Computed values

Crystal	Symmetry	System	Functional	Remark	Calculated bandgap energy [eV]	experiment
Pt2MnZr	I4/mmm	(100) surface plane, 10.0 Å slab	PBEsol	-	0.00	-
Mo4Ta5Hf	P4/mmm	(110) surface plane, 6.8 Å slab	HSE06	-	0.00	-
IrW	-	(110)-oriented film, thickness ≈ 8 Å, Al substituted for the outermost Ir	TASK	-	0.00	-
In2Pt3Sb	Cmcm	-	HISS	-	0.00	-
BaMoSbO6	P312	(11-20) surface, 10.8 Å film	HSE06	doubtful: the cells may differ in a second way, such as a distortion that only some of them made, so their differences needn't come from the stated change	2.87	-
Al2O3	P21/c	(010) surface plane, 6.0 Å slab	HSE06	-	5.51	bulk Al2O3 (phase not stated): band gap = 8.7 eV (approximate value)
YInS3	Cm	-	B1WC	-	1.90	-
PtIr5	Cmmm	(100) surface plane, 3.8 Å slab	HSE06	-	0.00	-
Sn6AuPd3	R-3m	(11-20) surface plane, 6.6 Å slab	rev-vdW-DF2	-	0.00	-
Ga2In3P2Sb3	R3m	(11-20) surface plane, 8.6 Å slab	HISS+SOC	-	1.52	-
InPtTh	P-62m	-	HSE03	-	0.00	-
VSn2	-	(0001) film, about 7 Å thick, with Ge for the outermost Sn	HSE12s	-	0.00	-
ZrV3Mo2Ge4	Amm2	-	LAK	-	0.00	-
GaCu2Y2	Cmmm	(110) surface plane, 11.6 Å slab	optPBE-vdW	-	0.00	-
TaHf2Si2	-	(100)-oriented film, thickness t ≈ 14 Å (ordered-cell indices), Nb substitution at the outermost Hf sites	HSE06	-	0.00	-
MnHfO4	P2/c	(010) surface plane, 15.4 Å slab	HISS	not the ground state	3.33	-
RbCaCl3	P4/mbm	(100) surface, 3.7 Å film	HSE12	-	5.94	-
Al3Ga2Mg2	C2/m	(001) surface plane, 13.3 Å slab	HSE06	-	0.00	-
Y4CS3	I4/mmm	(100) surface, 10.8 Å film	r2SCAN+D3(BJ)	-	0.00	-
LuAu3	-	(100) film, about 7 Å thick, with Ag for the outermost Au	HSE06	-	0.00	-
Bi3InSb2Te9	Cm	sheet, 1 layer	HSEsol+SOC	-	0.53	-
NaLiTa2S4	P-3m1	-	LDA (VWN)	-	0.57	-
AlPt8	I4/mmm	(100) surface plane, 12.4 Å slab	HSE06	-	0.00	-
LaMgNO	Pca21	(100) surface plane, 8.5 Å slab	GW (G0W0 from PBEsol)	-	2.90	-